According to RPBE//rev-vdW-DF2, (CH₃)₃CN-precovered Mo(110) (2.9 (CH₃)₃CN per nm²) with adsorbed BH₃ (periodic surface cell of 1.75 square nanometres) (remark: the same calculation in rev-vdW-DF2 missed its lab check on clean surfaces) has an adsorption energy (negative if bound) of -2.04 eV. At the HSE06-D3//r2SCAN+rVV10 level, RuCp2 adsorbed on bare α-Al2O3(0001) (non-dissociative adsorption, θ = 0.73 nm⁻²) (remark: not checked against measurements) shows an adsorption energy (negative if bound) of -1.55 eV. According to r2SCAN+rVV10, atomic N adsorbed on amorphous SiO2 with 4.1 F per nm² (areal density of adsorbates: 0.69 nm⁻²) (remark: not checked against measurements; distant slab atoms move, so it may depend on the cell's size; one small patch, and a learned potential made the glass; the surface is metastable, as it has a lower form; a bond of the surface opens) has an adsorption energy (negative if bound) of -0.77 eV and an adsorption energy (against half a free N2 molecule) of 4.02 eV. According to RPA@PBEsol//r2SCAN+rVV10, aniline adsorbed on bare Ge(100), with buckled dimers (p(2×2)) (non-dissociative adsorption, θ = 0.78 nm⁻²) (remark: this method missed its lab check) has an adsorption energy (negative if bound) of -1.20 eV. At the ωB97M-V//r2SCAN+rVV10 level, a substrate-free MoS₂ monolayer with sulfur vacancies on 1/16 of its top-face S sites and adsorbed O₂ (non-dissociative adsorption, θ = 0.72 nm⁻²) (remark: not checked against measurements) shows an adsorption energy (negative if bound) of -2.39 eV. At the RPBE-D3//r2SCAN+rVV10 level, trimethylaluminum on Si(100)(2×1) with each dimer atom capped by one H (non-dissociative adsorption, θ = 0.85 nm⁻²) (remark: not checked against measurements; counts from the monomer, though the vapour can be largely dimers) shows an adsorption energy (negative if bound) of -0.44 eV. According to optB88-vdW//rev-vdW-DF2, C₂H₄(ads) on Ir(211) (remark: the same calculation in rev-vdW-DF2 missed its lab check) has an adsorption energy (negative if bound) of -1.94 eV and a formation energy (against CH4(g) and H2(g)) of 0.37 eV. At the rev-vdW-DF2 level, H2 adsorbed on Al-terminated θ-CuAl2(001) precovered with 9.6 Cl per nm² (1.46 nm² cell) (remark: this method missed its lab check on clean surfaces; the surface itself rearranges; the layer has a lower arrangement that the search missed; may include a further rebuilding of the surface) shows an adsorption energy (negative if bound) of -0.11 eV and a change in adsorption energy from the clean surface (positive if weaker) of -0.05 eV.